Calculated properties

formula; space group; case; theory; remark; result
Gd3YSc4O12; Pm; -; SCAN+rVV10; doubtful: it includes the strain energy of another functional's geometry; excess enthalpy over a mechanical mixture of Pnma GdScO3 and Pnma YScO3 0.351 meV per atom
ordered Mg0.25Cd0.25Zn0.5S; I-42m; -; HSE; -; atomic volume 21.9 Å³/atom
RuNi3Si4; R3; -; optB86b-vdW; -; D(E) averaged from about 0.4 eV below to about 0.4 eV above E_F 0.305 states/eV per atom
B-type Sc2O3; -; Sc-site Ru (site 2 of 3), 1-in-12 replacement; r²SCAN; -; "net μ_spin per cell 1 μ_B; largest single-site spin moment (m_max) 0.727 μ_B"
ordered Hg0.4Zn0.6Se0.6Te0.4(010); Cm; 4.2 Å thick film; r²SCAN; -; surface energy per unit area 0.21 J/m²
Ti5VRh6; Immm; (001) surface, 12.1 Å film; HSE; -; D(E) averaged from about 0.2 eV below to about 0.2 eV above E_F 0.469 states/eV per atom
Ta3Mo8(110); C2/m; 8.3 Å thick film; rev-vdW-DF2; -; WF 4.34 eV
W2TiMoSi4; Pmm2; -; r²SCAN; -; D(E) averaged from about 0.4 eV below to about 0.4 eV above E_F 0.462 states/eV per atom
VWAsP(010); Pmn2_1; 5.7 Å thick film; GGA-PBEsol; -; surface energy per unit area 2.26 J/m²
HfGe4SiN8; R3m; neutral Ge vacancy (4-fold site), 28-atom cell; HSE; doubtful; "theoretical widest DOS gap near the Fermi level E_F 1.863 eV; net μ_spin per cell 0.500 μ_B; largest single-site spin moment (m_max) 0.506 μ_B"
SnSi3CGe3(11-20); R3m; 9.6 Å thick film; GGA-PBEsol; -; D(E) averaged from about 0.2 eV below to about 0.2 eV above E_F 0.260 states/eV per atom
ordered Mg0.625Cd0.375S; P-4; Cd-site Au (site 1 of 2), 1-in-6 replacement; MACE-MPA-0 (machine-learned potential); -; substitution energy 1.93 eV